Computed values

1. S diffusion along the Σ5 (210)[001] symmetric tilt grain boundary in fcc Ag: RPBE (remark: the same calculation in r2SCAN missed its lab check; may depend on the cell's width) S_Ag–V_Ag pair migration barrier along [001] 0.43 eV, S_Ag–V_Ag pair migration barrier along [1-20] 0.52 eV, E_m of the S interstitial/interstitialcy along [001] 0.43 eV